First-principles data

polar orthorhombic (Pca2_1) ZrO2, Sc on 6.25% of cation sites, compensating O vacancies on 1.56% of O sites, uncompensated O vacancies on 3.12% of O sites, unstressed, disorder represented by a single Zr30Sc2O61 quasirandom cell
functional: r²SCAN+rVV10
remark: not checked against measurements
mean static permittivity (at fixed strain): 25.6
mean optical permittivity: 5.45
static permittivity along the long axis a (at fixed strain): 21.4
static permittivity along b (at fixed strain): 26.2
static permittivity along the polar axis c (at fixed strain): 29.1

Sr-site-substituted SrTiO3 in the perovskite structure (3 Ba per 4 f.u.), lowest arrangement found, (110) film at -2% biaxial strain, space group Pmm2, pseudocubic axes a ≤ b, single domain at 0 K and fixed strain
functional: DFT (LDA)
remark: the same calculation in r2SCAN+rVV10 missed its lab check; for one orientation of the dopants; the cell is polar, so this may be a frozen ferroelectric's response; omits the quantum motion that keeps real SrTiO3 non-polar
mean static permittivity: 101
static permittivity normal to the film: 87.9
static permittivity along a: 94.7
static permittivity along b: 94.7
static permittivity along c: 113

t-phase HfO2 (P42/nmc) with 3.12% Mg (cation-site basis) and 1.56% compensating O vacancies (O-site basis), epitaxially strained to the (111) plane of the polar phase at -2% biaxial strain, in its own lowest-energy orientation, single Hf31MgO63 SQS
functional: r²SCAN+rVV10
remark: this method missed its lab check; the tetragonal cell is distorted, and is tetragonal only on average; linear only in small fields
mean static permittivity (at fixed strain): 40.1
static permittivity normal to the film (at fixed strain, with its fourfold axis at about 55° to the film's normal): 48.0
lowest principal static permittivity (at fixed strain): 18.3
middle principal static permittivity (at fixed strain): 41.3
highest principal static permittivity (at fixed strain): 60.9

polar orthorhombic (Pca21) Hf0.5Zr0.5O2 with Al on 6.25% of the cation sites and compensating vacancies on 1.56% of the O sites, (001) film, εxx = εyy = 0%, single SQS cell (Hf15Zr15Al2O63)
functional: DFT (LDA)
remark: not checked against measurements
mean static permittivity (at fixed strain): 24.9
static permittivity normal to the film (at fixed strain): 28.6
mean optical permittivity: 5.22
static permittivity along the long axis a (at fixed strain): 20.6
static permittivity along b (at fixed strain): 25.5
static permittivity along the polar axis c (at fixed strain): 28.6

P42/nmc Hf0.5Zr0.5O2 containing 3.12 cation% Ca, compensating O vacancies on 1.56% and further uncompensated O vacancies on 3.12% of the O sites, unstressed, disorder represented by a single Zr16Hf15CaO61 quasirandom cell
functional: r²SCAN+rVV10
remark: this method missed its lab check; functionals disagree widely
mean static permittivity (at fixed strain): 94.5
lowest principal static permittivity (at fixed strain): 20.1
middle principal static permittivity (at fixed strain): 53.2
highest principal static permittivity (at fixed strain): 210.2

m-Hf0.5Zr0.5O2 (space group P21/c) with substitutional Y at 3.12% of cation sites and H at 1.56% of anion sites, unstressed, disorder represented by a single Zr16Hf15YO63H quasirandom cell
functional: DFT-PBEsol
mean static permittivity (at fixed strain): 19.2
lowest principal static permittivity (at fixed strain): 15.8
middle principal static permittivity (at fixed strain): 19.9
highest principal static permittivity (at fixed strain): 21.7